DFT results

According to PBE+D3(BJ), P substituting for Se (site 3 of 5) in Pt3TeSe5 (No. 156) (5% P-doped) (remark: doubtful: the average over energy may be far from the value at the Fermi level itself, and can even change the other way) has a density of states within about 0.4 eV of the Fermi energy of 0.293 states/eV per atom.

In experiments on Ni (Fm-3m), the longitudinal speed of sound is 5600 m/s, or 5.6 km/s (298 K), the transverse speed of sound is 2.96 km/s (293 K, isotropic solid) and the Debye temperature is 375 K (fcc, mean value). At the MEAM (force field) level, nickel shows a longitudinal sound speed in the polycrystalline material of 5.913 km s⁻¹, a vt (polycrystal) of 3.229 km s⁻¹ and a θD from elastic constants of 483.4 K.